| compound | case | theory | remark | segregation energy from the ninth atomic layer to the top atomic layer (a covered site) (negative if favourable) [eV] |
|---|---|---|---|---|
| GaP(001) 2×2 surface under H coverage | neutral Bi atom on P's site, every dimer bearing a single H, lateral cell area of 1.18 nm² | HSE06-D3(BJ)//r²SCAN+rVV10 | r2SCAN+rVV10 missed its lab check; includes a rearrangement of the surface | -0.32 |